Calculated properties

formula  symmetry  functional  orbital moment of Hf for c-axis magnetisation [μ_B]  orbital moment of Nb for c-axis magnetisation [μ_B]  μ_orb of Hf (spins ∥ a) [μ_B]  μ_orb of Nb (spins ∥ a) [μ_B]  μ_orb of Fe (spins ∥ a) [μ_B]
Hf2NbFe  No. 123  r2SCAN + spin-orbit coupling  -0.019  -0.008  -0.017  -0.012  0.020